Relaxed structures from a DFT study of interstitial O near the interface of amorphous SiO2 on amorphous InGaZnO4 (model 2)

They can include metastable forms and reference structures, such as a clean host or a free molecule. Learned potentials proposed many of the starting structures, and made any amorphous part.

A periodic cell (Ga20In20O151Si35Zn20, charge +1, net moment 1 μB), relaxed in r2SCAN:
246
Lattice="11 0 0 0 11 0 0 0 26.7144" pbc="T T T"
In 0.021 9.055 0.107
O 7.019 1.546 0.241
O 3.514 9.05 0.157
Zn 9.054 1.182 0.286
In 8.524 5.983 0.309
O 7.324 4.076 0.497
Zn 10.713 3.554 0.649
O 6.687 6.934 0.737
O 6.863 9.545 0.806
Zn 5.94 0.239 1.046
O 9.753 10.539 1.016
Ga 2.562 10.53 1.129
Zn 2.658 7.559 1.255
O 9.677 7.77 1.268
O 3.951 6.236 1.692
O 4.255 0.037 1.799
O 9.541 2.432 1.822
Zn 2.352 2.555 1.755
O 1.436 9.184 1.824
O 1.019 4.078 2.027
O 1.643 0.848 2.18
O 9.134 5.327 2.207
In 8.451 9.264 2.294
Zn 10.583 0.73 2.487
Zn 10.683 6.638 2.49
In 7.891 3.452 2.611
In 5.701 6.656 2.617
O 3.555 3.341 2.957
O 1.493 6.856 2.951
In 2.827 5.244 3.206
O 6.602 2.001 3.357
O 7.467 7.641 3.44
Ga 4.583 10.26 3.478
O 8.951 10.839 3.55
O 6.748 5.068 3.651
Ga 1.653 8.606 3.666
O 3.554 8.751 3.693
O 6.4 10.197 3.707
In 0.043 3.619 3.811
Ga 8.473 5.976 3.937
Zn 4.816 2.4 4.03
Zn 1.928 0.847 4.309
O 0.164 1.647 4.255
O 4.434 6.256 4.419
O 3.88 0.625 4.498
Ga 7.362 0.688 4.46
O 9.136 4.081 4.451
O 10.044 6.785 4.478
O 0.931 10.026 4.63
O 1.535 4.652 5.073
Zn 6.904 8.688 5.115
Zn 10.085 0.096 5.175
Ga 5.713 5.139 5.353
Ga 3.728 7.717 5.466
O 1.806 7.78 5.55
O 4.551 3.644 5.595
O 8.648 1.365 5.663
O 5.051 9.017 5.938
Ga 2.751 3.622 6.136
O 6.676 6.734 6.092
O 8.332 9.576 6.083
O 6.197 0.959 6.214
In 0.242 6.343 6.165
O 2.347 1.804 6.263
O 7.028 4.226 6.416
In 4.323 0.072 6.518
In 9.048 3.26 6.46
Ga 1.096 9.486 6.477
O 10.991 10.973 6.942
O 4.012 6.663 7.025
O 9.546 5.32 7.126
O 2.712 9.875 7.25
Zn 7.881 0.4 7.305
Zn 6.16 2.681 7.278
Ga 7.734 5.797 7.325
Ga 0.891 1.489 7.421
O 10.908 3.037 7.444
O 10.873 8.317 7.438
Zn 5.598 7.754 7.48
Ga 9.051 8.839 7.575
O 2.8 4.119 7.894
O 8.041 2.277 8.144
O 1.079 6.096 8.191
Ga 2.986 5.962 8.358
O 8.189 7.41 8.35
O 4.433 0.626 8.574
Zn 0.084 4.477 8.753
O 8.377 10.129 8.775
Zn 3.349 2.508 8.858
O 5.401 3.064 9.002
O 5.427 8.754 9.03
O 1.683 1.423 9.082
O 7.189 5.245 9.064
Ga 0.666 7.818 9.23
In 3.547 9.719 9.169
O 2.582 7.751 9.533
Ga 8.601 2.7 9.828
O 4.168 5.753 9.806
Ga 8.716 6.169 9.81
Ga 5.654 4.646 9.918
O 0.503 9.577 10.02
Zn 9.829 10.572 10.023
O 9.967 1.505 10.152
O 9.487 4.383 10.161
O 10.328 7.066 10.227
In 7.032 8.941 10.295
In 5.269 1.343 10.433
Ga 0.7 1.984 10.506
O 3.675 2.636 10.838
O 1.036 3.821 10.783
O 3.492 10.601 11.048
O 7.35 2.151 11.104
Ga 3.698 7.083 11.12
O 7.88 7.117 11.172
O 6.091 10.62 11.3
O 8.727 9.735 11.516
Ga 2.732 3.921 11.639
O 5.899 4.736 11.748
In 1.568 10.117 11.727
O 5.304 7.866 11.845
Zn 10.569 4.672 11.912
O 0.911 1.103 12.087
O 2.973 5.689 12.22
In 9.655 7.944 12.242
O 2.707 8.268 12.264
In 7.622 0.391 12.438
Zn 6.918 3.387 12.674
In 4.396 9.642 12.743
O 10.778 6.3 12.845
In 6.684 6.412 12.762
Zn 1.461 7.054 13.161
O 0.306 9.062 13.284
O 2.575 3.422 13.41
O 6.162 1.833 13.471
O 8.077 4.74 13.522
O 10.339 3.469 13.595
O 8.988 0.727 13.837
O 8.159 7.578 13.822
O 2.446 10.491 13.782
In 0.944 2.1 13.878
In 3.455 5.083 14.244
O 5.605 10.466 14.176
O 5.27 6.225 14.397
Si 1.141 9.856 14.466
Si 9.172 4.1 14.563
Si 5.603 0.982 14.744
O 0.173 0.073 14.978
O 2.168 6.509 15.075
Si 9.532 10.979 15.128
O 4.149 1.521 15.238
Si 8.164 8.107 15.348
O 8.974 9.491 15.321
O 8.295 3.023 15.407
O 4.025 8.245 15.608
O 1.627 2.464 15.725
Si 5.294 7.24 15.695
O 1.432 8.922 15.745
O 9.847 5.01 15.75
O 6.6 8.147 15.796
O 6.601 1.134 16.027
Si 2.519 7.776 16.043
Si 3.153 2.41 16.126
O 3.864 3.984 16.129
O 9.198 0.783 16.481
Si 7.987 1.845 16.461
O 8.863 7.237 16.501
O 5.08 6.223 16.943
Si 9.384 5.833 17.071
Si 4.63 4.745 17.4
O 2.541 7.54 17.629
O 3.152 1.978 17.673
O 5.892 3.879 17.832
O 8.214 5.065 17.892
O 7.968 2.41 17.972
O 10.531 6.165 18.17
O 0.737 0.788 18.419
Si 7.38 3.814 18.467
O 3.603 4.832 18.621
Si 2.005 1.786 18.786
Si 2.565 7.933 19.196
O 1.361 3.187 19.278
O 9.86 9.788 19.286
O 2.983 9.464 19.488
Si 10.852 0.067 19.581
Si 10.841 6.556 19.715
O 1.115 7.539 19.776
O 2.882 1.101 19.97
O 3.636 7.044 20.002
O 7.336 3.807 20.081
Si 3.762 5.45 20.116
O 9.922 1.145 20.385
O 0.096 5.162 20.529
O 9.678 7.433 20.463
Si 2.555 10.628 20.542
Si 9.287 9.002 20.626
Si 1.232 4.002 20.668
O 5.222 5.205 20.693
O 0.956 10.527 20.654
O 2.63 4.75 21.02
O 7.695 9.058 21.003
Si 6.474 4.429 21.289
Si 9.402 0.596 21.826
O 0.967 2.905 21.829
O 7.778 0.551 21.943
O 9.817 9.98 21.874
O 7.395 5.541 22.029
O 3.196 10.539 21.997
Si 7.231 10.031 22.247
O 5.944 3.305 22.306
O 5.643 9.897 22.341
O 10.046 1.515 22.984
Si 4.403 10.656 23.038
Si 0.456 2.287 23.22
Si 8.326 5.951 23.229
O 8.855 7.448 23.308
O 4.919 1.144 23.396
O 9.58 4.988 23.414
Si 5.35 2.668 23.651
O 7.813 9.721 23.75
O 1.404 1.27 24.069
O 3.995 3.398 24.215
O 0.411 3.505 24.275
O 0.888 6.04 24.306
Si 8.867 8.679 24.392
O 3.888 9.971 24.399
Si 10.742 4.924 24.534
O 6.137 5.592 24.619
O 7.469 5.649 24.711
O 6.508 2.855 24.79
O 3.175 7.401 24.783
O 10.28 9.168 24.895
Si 2.039 6.413 25.395
O 5.559 8.327 25.433
Si 3.975 8.694 25.373
Si 1.243 1.31 25.699
Si 3.5 3.575 25.746
O 8.118 8.019 25.721
O 2.748 5 25.898
O 10.117 4.962 26.049
O 10.824 1.874 26.252
O 2.427 2.401 26.28
O 1.554 10.838 26.285
Si 6.416 2.995 26.414
Si 6.715 8.271 26.527
O 1.287 7.174 26.605
O 4.808 3.269 26.7

A periodic cell (Ga20In20O151Si35Zn20, charge +1, net moment 1 μB), relaxed in r2SCAN:
246
Lattice="11 0 0 0 11 0 0 0 26.7144" pbc="T T T"
O 4.791 3.327 0.004
O 3.482 9.064 0.138
In 10.992 9.067 0.108
Zn 9.04 1.209 0.314
O 6.995 1.555 0.279
In 8.514 5.986 0.362
O 7.311 4.064 0.595
Zn 10.729 3.551 0.716
O 6.885 9.56 0.724
O 6.69 6.972 0.787
Zn 5.909 0.208 0.996
O 9.742 10.556 1.022
Ga 2.542 10.539 1.117
Zn 2.643 7.567 1.246
O 9.646 7.788 1.274
O 3.934 6.247 1.698
O 4.242 0.035 1.786
Zn 2.379 2.557 1.776
O 1.419 9.197 1.82
O 9.543 2.434 1.866
O 1.041 4.076 2.079
O 1.64 0.86 2.182
O 9.134 5.344 2.257
In 8.413 9.281 2.289
Zn 10.581 0.729 2.502
Zn 10.657 6.67 2.518
In 5.681 6.659 2.64
In 7.894 3.456 2.664
O 3.58 3.359 2.965
O 1.475 6.868 2.953
In 2.807 5.249 3.207
O 6.604 2.015 3.403
O 7.452 7.652 3.455
Ga 4.576 10.266 3.466
O 8.944 10.836 3.559
O 6.742 5.08 3.68
Ga 1.649 8.614 3.663
O 3.549 8.755 3.69
O 6.396 10.199 3.683
In 0.04 3.615 3.846
Ga 8.458 5.995 3.97
Zn 4.817 2.407 4.052
Zn 1.926 0.844 4.315
O 0.164 1.64 4.273
O 4.419 6.253 4.429
O 3.878 0.626 4.496
Ga 7.36 0.684 4.472
O 9.137 4.089 4.486
O 10.027 6.808 4.51
O 0.929 10.028 4.632
O 1.532 4.657 5.092
Zn 6.896 8.694 5.118
Zn 10.079 0.09 5.184
Ga 5.702 5.14 5.372
Ga 3.718 7.718 5.47
O 4.547 3.643 5.622
O 1.8 7.78 5.553
O 8.648 1.36 5.678
O 5.047 9.015 5.936
O 6.674 6.731 6.103
O 8.324 9.574 6.089
O 6.195 0.948 6.219
Ga 2.745 3.623 6.151
In 0.234 6.343 6.179
O 2.348 1.801 6.27
O 7.02 4.223 6.431
In 4.316 0.069 6.517
In 9.042 3.255 6.482
Ga 1.092 9.479 6.478
O 10.989 10.964 6.948
O 4.009 6.658 7.026
O 9.541 5.316 7.151
O 2.71 9.868 7.248
Zn 7.877 0.394 7.314
Zn 6.152 2.675 7.282
Ga 7.728 5.792 7.339
Ga 0.889 1.481 7.425
O 10.867 8.311 7.442
O 10.908 3.03 7.454
Zn 5.595 7.751 7.48
Ga 9.044 8.832 7.578
O 2.789 4.115 7.911
O 8.033 2.269 8.155
O 1.077 6.094 8.198
Ga 2.985 5.961 8.364
O 8.182 7.408 8.365
O 4.43 0.622 8.572
Zn 0.096 4.467 8.765
O 8.375 10.123 8.779
Zn 3.345 2.5 8.864
O 5.396 3.056 9.009
O 5.424 8.749 9.029
O 1.682 1.412 9.085
O 7.191 5.235 9.076
Ga 0.665 7.811 9.233
In 3.546 9.713 9.165
O 2.583 7.744 9.531
Ga 8.6 2.692 9.835
O 4.174 5.748 9.805
Ga 8.721 6.156 9.816
Ga 5.654 4.635 9.925
O 0.503 9.57 10.015
Zn 9.828 10.561 10.024
O 9.964 1.495 10.156
O 9.488 4.372 10.171
O 10.33 7.057 10.233
In 7.033 8.922 10.292
In 5.265 1.332 10.434
Ga 0.697 1.975 10.507
O 3.672 2.625 10.845
O 1.036 3.813 10.781
O 3.492 10.597 11.042
O 7.348 2.141 11.107
Ga 3.7 7.075 11.117
O 7.882 7.101 11.178
O 6.089 10.605 11.291
O 8.726 9.718 11.513
Ga 2.729 3.912 11.642
In 1.569 10.111 11.719
O 5.895 4.723 11.756
O 5.307 7.854 11.84
Zn 10.571 4.662 11.917
O 0.91 1.095 12.087
O 2.969 5.683 12.214
In 9.652 7.93 12.247
O 2.708 8.261 12.256
In 7.617 0.376 12.428
Zn 6.917 3.374 12.68
In 4.394 9.63 12.732
In 6.682 6.397 12.765
O 10.777 6.288 12.852
Zn 1.457 7.055 13.157
O 0.315 9.049 13.277
O 2.567 3.423 13.414
O 6.162 1.814 13.463
O 8.072 4.719 13.541
O 10.341 3.452 13.589
O 8.971 0.665 13.843
O 8.159 7.55 13.826
O 2.453 10.485 13.773
In 0.946 2.086 13.88
In 3.444 5.09 14.239
O 5.583 10.454 14.171
O 5.265 6.228 14.398
Si 1.149 9.85 14.457
Si 9.177 4.074 14.568
Si 5.597 0.969 14.736
O 0.178 0.065 14.96
O 2.162 6.517 15.075
Si 9.542 10.925 15.123
O 4.16 1.544 15.239
O 9.033 9.421 15.334
O 8.322 2.972 15.398
Si 8.164 8.071 15.356
O 4.018 8.259 15.594
O 1.623 2.445 15.729
Si 5.288 7.256 15.687
O 1.429 8.928 15.745
O 9.853 4.977 15.761
O 6.595 8.163 15.781
O 6.608 1.089 16.008
Si 2.518 7.784 16.041
Si 3.15 2.42 16.125
O 3.821 4.011 16.13
Si 7.999 1.786 16.439
O 9.202 0.718 16.477
O 8.8 7.168 16.519
O 5.059 6.25 16.943
Si 9.4 5.795 17.088
Si 4.664 4.745 17.367
O 5.969 3.873 17.616
O 2.546 7.556 17.628
O 3.166 1.995 17.674
O 7.981 2.34 17.95
O 8.296 4.994 17.967
O 10.564 6.188 18.152
O 0.748 0.823 18.415
Si 7.378 3.747 18.404
O 3.75 4.773 18.677
Si 2.021 1.811 18.789
Si 2.585 7.947 19.196
O 1.386 3.219 19.28
O 9.866 9.821 19.268
O 3 9.476 19.511
Si 10.86 0.095 19.57
Si 10.857 6.579 19.702
O 1.142 7.546 19.785
O 2.891 1.119 19.972
O 7.153 3.662 19.991
O 3.673 7.05 19.967
Si 3.816 5.465 20.143
O 9.928 1.171 20.374
O 9.691 7.466 20.429
O 0.1 5.188 20.531
Si 9.289 9.029 20.602
O 0.96 10.548 20.644
Si 2.56 10.65 20.55
Si 1.247 4.036 20.669
O 5.243 5.277 20.825
O 2.643 4.788 21.015
O 7.694 9.084 20.975
Si 6.521 4.426 21.246
O 7.663 5.492 21.713
Si 9.401 0.615 21.809
O 0.969 2.948 21.835
O 7.779 0.572 21.929
O 9.815 10 21.856
O 3.186 10.585 22.016
Si 7.226 10.053 22.222
O 5.635 9.939 22.306
O 6.055 3.385 22.378
O 10.04 1.53 22.969
Si 4.416 10.706 23.033
Si 8.245 6.024 23.089
Si 0.426 2.336 23.217
O 8.856 7.49 23.2
O 4.947 1.196 23.378
Si 5.394 2.713 23.676
O 9.309 5.027 23.713
O 7.787 9.722 23.731
O 6.777 5.882 23.992
O 1.392 1.352 24.079
O 4.03 3.444 24.223
O 0.286 3.559 24.248
O 0.772 6.072 24.331
Si 8.841 8.664 24.354
O 3.933 10.011 24.404
Si 10.634 4.955 24.625
O 3.088 7.458 24.737
O 6.521 2.875 24.847
O 10.239 9.153 24.897
O 6.878 5.574 25.274
Si 1.975 6.45 25.369
O 5.507 8.267 25.441
Si 3.943 8.708 25.354
O 8.074 7.942 25.646
Si 1.234 1.357 25.708
Si 3.496 3.624 25.742
O 2.721 5.045 25.85
O 10.143 4.973 26.182
O 10.818 1.909 26.273
O 2.421 2.45 26.28
O 1.546 10.876 26.272
Si 6.401 3.014 26.47
Si 6.699 8.251 26.496
O 1.259 7.201 26.607

A periodic cell (Ga20In20O151Si35Zn20, charge +1, net moment 1 μB), relaxed in r2SCAN:
246
Lattice="11 0 0 0 11 0 0 0 26.7144" pbc="T T T"
O 7.409 1.133 0.138
In 0.01 9.14 0.128
O 3.459 9.087 0.123
Zn 9.297 1.253 0.295
In 8.641 6.193 0.361
O 7.161 3.485 0.676
Zn 10.765 3.684 0.711
O 6.65 6.877 0.803
O 6.793 9.472 0.799
Zn 6.017 0.287 0.999
Ga 2.611 10.586 1.123
O 9.844 10.582 1.092
Zn 2.6 7.58 1.198
O 9.664 7.857 1.337
Zn 2.442 2.614 1.748
O 3.894 6.301 1.703
O 4.342 0.065 1.76
O 1.471 9.253 1.822
O 9.689 2.502 1.932
O 1.099 4.13 2.078
O 1.732 0.913 2.204
O 9.097 5.331 2.197
In 8.372 9.321 2.322
Zn 10.653 0.723 2.554
Zn 10.632 6.717 2.599
In 7.905 3.387 2.664
In 5.655 6.65 2.656
O 3.68 3.421 2.891
O 1.466 6.907 2.937
In 2.793 5.266 3.201
O 6.618 1.95 3.402
Ga 4.63 10.273 3.443
O 7.452 7.624 3.455
Ga 1.696 8.639 3.648
O 8.963 10.85 3.579
O 6.727 5.043 3.663
O 3.59 8.772 3.698
O 6.439 10.163 3.709
In 0.024 3.575 3.782
Zn 4.833 2.413 4.018
Ga 8.431 5.955 3.95
Zn 1.973 0.845 4.334
O 0.201 1.627 4.307
O 4.416 6.245 4.436
O 3.927 0.622 4.489
Ga 7.376 0.66 4.513
O 9.136 4.075 4.461
O 10.001 6.768 4.518
O 0.961 10.03 4.634
O 1.531 4.633 5.066
Zn 6.915 8.655 5.136
Zn 10.098 0.072 5.202
Ga 5.704 5.115 5.362
Ga 3.734 7.716 5.482
O 1.814 7.768 5.544
O 4.548 3.623 5.605
O 8.675 1.35 5.7
O 5.072 8.996 5.957
Ga 2.747 3.611 6.138
O 6.676 6.705 6.097
O 8.35 9.557 6.083
O 6.226 0.922 6.236
In 0.248 6.318 6.171
O 2.371 1.783 6.272
O 7.031 4.2 6.419
In 4.343 0.047 6.514
In 9.065 3.249 6.477
Ga 1.111 9.459 6.476
O 4.016 6.646 7.032
O 0.008 10.941 6.958
O 9.55 5.297 7.141
O 2.73 9.848 7.242
Zn 7.905 0.389 7.339
Zn 6.173 2.658 7.286
Ga 7.736 5.77 7.328
Ga 0.904 1.465 7.42
O 10.881 8.29 7.434
O 10.927 3.017 7.454
Zn 5.608 7.724 7.493
Ga 9.059 8.815 7.576
O 2.799 4.1 7.899
O 8.048 2.267 8.16
O 1.083 6.074 8.195
O 8.19 7.388 8.348
Ga 2.989 5.944 8.361
O 4.442 0.602 8.572
Zn 0.11 4.446 8.775
O 8.386 10.101 8.781
Zn 3.356 2.483 8.85
O 5.402 3.04 9.004
O 5.43 8.727 9.039
O 1.694 1.393 9.082
O 7.19 5.224 9.067
Ga 0.669 7.796 9.23
In 3.554 9.697 9.166
O 2.586 7.73 9.532
Ga 8.604 2.68 9.845
O 4.172 5.73 9.806
Ga 8.72 6.146 9.809
Ga 5.656 4.621 9.919
O 0.505 9.555 10.012
Zn 9.83 10.548 10.034
O 9.969 1.482 10.153
O 9.486 4.362 10.172
O 10.329 7.047 10.226
In 7.035 8.916 10.299
In 5.267 1.319 10.436
Ga 0.704 1.955 10.501
O 3.672 2.61 10.833
O 1.032 3.797 10.771
O 3.493 10.576 11.046
O 7.349 2.125 11.114
Ga 3.699 7.058 11.118
O 7.88 7.091 11.169
O 6.088 10.594 11.297
O 8.723 9.711 11.52
Ga 2.728 3.894 11.631
O 5.894 4.707 11.748
In 1.569 10.091 11.718
O 5.302 7.839 11.846
Zn 10.562 4.643 11.916
O 0.911 1.077 12.083
O 2.967 5.661 12.212
In 9.652 7.917 12.242
O 2.703 8.24 12.259
In 7.608 0.361 12.446
Zn 6.91 3.36 12.683
In 4.389 9.612 12.742
O 10.772 6.272 12.845
In 6.68 6.383 12.757
Zn 1.459 7.019 13.147
O 0.298 9.041 13.265
O 2.564 3.391 13.4
O 6.138 1.809 13.472
O 8.072 4.715 13.521
O 10.336 3.445 13.596
O 8.983 0.701 13.833
O 8.15 7.552 13.815
O 2.442 10.461 13.776
In 0.936 2.07 13.874
In 3.449 5.046 14.235
O 5.601 10.438 14.169
O 5.26 6.193 14.386
Si 1.133 9.827 14.453
Si 9.166 4.074 14.562
Si 5.589 0.951 14.744
O 0.167 0.042 14.969
O 2.157 6.471 15.059
Si 9.528 10.948 15.121
O 4.137 1.478 15.257
Si 8.147 8.082 15.34
O 8.967 9.461 15.313
O 8.288 2.989 15.394
O 4.007 8.213 15.591
O 1.615 2.427 15.723
Si 5.279 7.212 15.682
O 1.413 8.884 15.726
O 9.833 4.984 15.754
O 6.58 8.127 15.778
O 6.598 1.096 16.017
Si 2.502 7.74 16.024
Si 3.137 2.373 16.135
O 3.846 3.948 16.117
Si 7.983 1.809 16.447
O 9.196 0.751 16.473
O 8.831 7.207 16.495
O 5.069 6.193 16.928
Si 9.357 5.807 17.071
Si 4.612 4.716 17.383
O 2.516 7.505 17.608
O 3.123 1.95 17.687
O 5.869 3.84 17.807
O 8.188 5.031 17.883
O 7.958 2.374 17.955
O 10.492 6.159 18.174
O 0.685 0.801 18.428
Si 7.356 3.772 18.446
O 3.572 4.816 18.591
Si 1.969 1.777 18.798
Si 2.54 7.918 19.169
O 1.34 3.193 19.265
O 9.781 9.819 19.297
O 2.95 9.454 19.445
Si 10.801 0.072 19.587
Si 10.804 6.563 19.715
O 1.096 7.524 19.761
O 2.821 1.077 19.995
O 3.625 7.04 19.969
O 7.296 3.736 20.055
Si 3.735 5.445 20.08
O 9.916 1.151 20.437
O 0.054 5.168 20.531
O 9.658 7.457 20.461
Si 2.5 10.585 20.525
Si 1.2 4.018 20.649
O 5.192 5.171 20.64
Si 9.251 9.016 20.643
O 0.905 10.469 20.622
O 2.597 4.771 20.995
O 7.662 9.083 21.021
Si 6.469 4.439 21.239
O 0.94 2.921 21.805
O 7.419 5.603 21.847
Si 9.415 0.593 21.883
O 9.797 9.968 21.907
O 7.794 0.567 22.023
O 3.11 10.426 21.993
O 5.967 3.379 22.338
O 5.607 10 22.29
Si 7.2 10.055 22.265
O 10.085 1.504 23.035
Si 4.337 10.702 22.982
O 4.694 1.254 23.21
Si 0.449 2.369 23.224
Si 8.092 5.929 23.249
O 8.765 7.384 23.343
Si 5.191 2.725 23.58
O 9.266 4.907 23.618
O 7.71 9.662 23.773
O 1.471 1.438 24.083
O 3.857 3.554 24.062
O 0.355 3.647 24.203
O 0.574 6.248 24.223
O 6.797 5.667 24.3
Si 8.771 8.622 24.407
O 3.974 10.067 24.416
Si 10.581 4.997 24.542
O 2.956 7.601 24.645
O 6.219 2.742 24.853
O 10.152 9.158 24.952
Si 1.794 6.628 25.236
Si 3.904 8.748 25.333
O 5.431 8.19 25.462
Si 3.386 3.892 25.576
O 7.252 5.085 25.563
Si 1.367 1.476 25.711
O 2.455 5.191 25.672
O 8.01 7.915 25.725
Si 6.295 3.78 26.097
O 10.143 5.035 26.125
O 1.654 0 26.279
O 10.957 2.036 26.286
O 2.55 2.596 26.258
O 4.741 4.12 26.448
O 1.17 7.329 26.548
Si 6.6 8.182 26.546

A periodic cell (Ga20In20O151Si35Zn20, charge +1, net moment 1 μB), relaxed in r2SCAN:
246
Lattice="11 0 0 0 11 0 0 0 26.7144" pbc="T T T"
O 7.364 1.017 0.029
In 0.014 9.082 0.1
O 3.493 9.051 0.145
Zn 9.226 1.157 0.191
In 8.611 6.039 0.3
O 7.289 4.009 0.485
Zn 10.751 3.597 0.636
O 6.702 6.852 0.757
Zn 5.975 0.237 0.946
O 6.76 9.432 0.915
Ga 2.587 10.543 1.116
O 9.806 10.539 1.054
Zn 2.621 7.556 1.218
O 9.677 7.79 1.292
O 4.312 0.068 1.746
O 3.938 6.273 1.684
O 9.599 2.45 1.804
Zn 2.397 2.568 1.755
O 1.454 9.208 1.819
O 1.062 4.089 2.024
O 1.684 0.865 2.172
O 9.152 5.308 2.187
In 8.422 9.264 2.319
Zn 10.6 0.741 2.508
In 7.887 3.423 2.539
Zn 10.672 6.673 2.536
In 5.695 6.655 2.626
O 3.62 3.371 2.917
O 1.497 6.876 2.935
In 2.828 5.251 3.19
O 6.621 1.973 3.317
Ga 4.621 10.279 3.434
O 7.474 7.615 3.457
O 6.744 5.041 3.632
O 8.97 10.836 3.552
Ga 1.688 8.624 3.652
O 3.585 8.774 3.687
O 6.425 10.18 3.734
In 0.034 3.613 3.776
Ga 8.468 5.934 3.927
Zn 4.843 2.405 4.011
Zn 1.95 0.847 4.31
O 0.182 1.647 4.253
O 9.13 4.06 4.432
O 4.438 6.254 4.418
O 3.907 0.628 4.473
Ga 7.377 0.686 4.456
O 10.037 6.754 4.484
O 0.952 10.031 4.627
O 1.542 4.641 5.053
Zn 6.912 8.669 5.133
Zn 10.099 0.087 5.18
Ga 5.722 5.126 5.343
Ga 3.742 7.719 5.468
O 1.819 7.779 5.536
O 4.56 3.635 5.583
O 8.661 1.353 5.663
O 5.064 9.007 5.958
Ga 2.759 3.616 6.123
O 6.674 6.718 6.098
O 8.348 9.567 6.085
O 6.208 0.96 6.208
In 0.257 6.333 6.161
O 2.362 1.793 6.255
In 9.058 3.252 6.449
O 7.039 4.215 6.41
In 4.336 0.064 6.504
Ga 1.11 9.478 6.472
O 0.005 10.966 6.94
O 4.01 6.659 7.026
O 9.555 5.307 7.123
O 2.723 9.872 7.246
Zn 7.889 0.391 7.304
Zn 6.171 2.675 7.28
Ga 7.741 5.786 7.324
Ga 0.904 1.484 7.418
O 10.918 3.029 7.437
O 10.886 8.309 7.435
Zn 5.599 7.736 7.494
Ga 9.062 8.83 7.579
O 2.812 4.111 7.882
O 8.051 2.269 8.142
O 1.082 6.086 8.192
O 8.2 7.399 8.346
Ga 2.988 5.951 8.359
O 4.444 0.617 8.569
Zn 0.069 4.474 8.745
O 8.382 10.119 8.777
Zn 3.357 2.505 8.855
O 5.408 3.059 9.003
O 5.429 8.739 9.044
O 1.692 1.421 9.082
O 7.19 5.241 9.064
Ga 0.67 7.814 9.233
In 3.553 9.716 9.169
O 2.584 7.747 9.536
Ga 8.604 2.69 9.829
O 4.167 5.744 9.81
Ga 8.716 6.166 9.815
Ga 5.657 4.641 9.92
O 0.504 9.573 10.022
Zn 9.829 10.566 10.03
O 9.973 1.5 10.151
O 9.487 4.377 10.163
O 10.328 7.065 10.228
In 7.033 8.94 10.304
In 5.273 1.337 10.432
Ga 0.706 1.977 10.508
O 3.682 2.635 10.836
O 1.035 3.813 10.794
O 7.354 2.143 11.11
Ga 3.697 7.077 11.126
O 3.49 10.593 11.053
O 7.88 7.112 11.178
O 6.089 10.617 11.308
O 8.725 9.734 11.523
Ga 2.732 3.913 11.644
O 5.907 4.732 11.749
In 1.566 10.109 11.733
Zn 10.567 4.657 11.923
O 5.301 7.861 11.857
O 0.91 1.098 12.093
O 2.976 5.68 12.227
In 9.653 7.938 12.249
O 2.703 8.261 12.271
In 7.617 0.384 12.454
Zn 6.921 3.382 12.678
O 10.774 6.29 12.847
In 6.682 6.407 12.772
In 4.393 9.639 12.752
Zn 1.463 7.034 13.158
O 0.293 9.061 13.284
O 2.577 3.408 13.413
O 6.168 1.834 13.488
O 8.072 4.731 13.543
O 10.333 3.459 13.616
O 8.154 7.58 13.829
O 2.433 10.482 13.794
O 8.972 0.72 13.865
In 0.943 2.09 13.889
O 5.61 10.466 14.181
In 3.456 5.061 14.255
O 5.263 6.212 14.405
Si 1.125 9.846 14.474
Si 9.167 4.093 14.586
Si 5.606 0.981 14.758
O 0.16 0.061 14.999
O 2.157 6.484 15.073
O 4.146 1.508 15.242
Si 9.518 10.976 15.157
O 8.294 3.026 15.448
Si 8.144 8.105 15.359
O 8.963 9.485 15.351
O 4.003 8.227 15.616
O 1.633 2.464 15.733
Si 5.279 7.231 15.701
O 1.412 8.897 15.744
O 9.841 5.014 15.765
O 6.575 8.152 15.789
Si 2.498 7.751 16.044
O 6.592 1.141 16.051
Si 3.157 2.394 16.141
O 3.881 3.962 16.149
O 9.185 0.781 16.51
Si 7.977 1.849 16.501
O 8.814 7.22 16.515
O 5.078 6.213 16.952
Si 9.373 5.831 17.087
Si 4.633 4.736 17.421
O 2.514 7.5 17.628
O 3.149 1.937 17.682
O 5.897 3.894 17.891
O 8.236 5.05 17.942
O 7.95 2.407 18.02
O 10.53 6.198 18.163
O 0.71 0.78 18.416
Si 7.383 3.819 18.531
O 3.591 4.818 18.629
Si 1.989 1.763 18.786
O 1.358 3.179 19.247
Si 2.558 7.903 19.192
O 9.815 9.789 19.282
O 2.965 9.442 19.456
Si 10.82 0.055 19.573
Si 10.824 6.552 19.72
O 1.122 7.503 19.803
O 2.844 1.07 19.985
O 3.65 7.03 19.992
Si 3.737 5.434 20.125
O 7.337 3.845 20.152
O 9.914 1.135 20.4
O 0.046 5.133 20.502
O 9.67 7.434 20.471
Si 2.518 10.584 20.525
Si 1.197 3.991 20.635
Si 9.266 8.999 20.629
O 0.921 10.477 20.625
O 5.167 5.139 20.747
O 2.573 4.765 21.01
O 7.675 9.056 21
Si 6.432 4.406 21.367
Si 9.401 0.587 21.846
O 0.946 2.872 21.776
O 9.801 9.967 21.883
O 7.778 0.548 21.967
O 3.134 10.44 21.988
O 7.242 5.535 22.203
Si 7.209 10.03 22.242
O 5.616 9.932 22.3
O 5.941 3.256 22.377
O 10.059 1.51 22.999
Si 4.351 10.631 23.005
Si 0.466 2.302 23.194
O 4.758 1.149 23.34
O 9.535 4.929 23.377
Si 8.247 5.881 23.37
O 8.796 7.38 23.409
Si 5.229 2.632 23.673
O 7.756 9.68 23.742
O 1.436 1.303 24.042
O 3.88 3.447 24.148
O 0.475 3.566 24.204
O 0.732 6.186 24.201
Si 8.813 8.666 24.42
O 3.914 9.967 24.4
Si 10.721 4.946 24.471
O 3.097 7.454 24.726
O 6.272 2.709 24.945
O 7.632 5.486 24.91
O 10.219 9.202 24.905
O 6.191 5.327 25.121
Si 1.888 6.535 25.288
Si 3.956 8.688 25.365
O 5.518 8.254 25.466
Si 3.332 3.732 25.647
Si 1.294 1.34 25.669
O 2.466 5.074 25.764
O 8.087 8.054 25.78
O 10.175 4.972 26.023
Si 6.168 3.909 26.061
O 10.878 1.921 26.205
O 2.454 2.45 26.257
O 1.588 10.876 26.268
O 4.638 3.84 26.616
O 1.213 7.274 26.552
Si 6.666 8.204 26.569
